compound, space group, system, theory, electron mobility in the cell [cm²/(V s)], μp in the cell [cm²/(V s)]
LiGa2AsSe2, I-4m2, "light: 520, lifetime: 1, gap: G0W0, bands: semilocal", AMSET (on r2SCAN's bands), 461.3, 52.9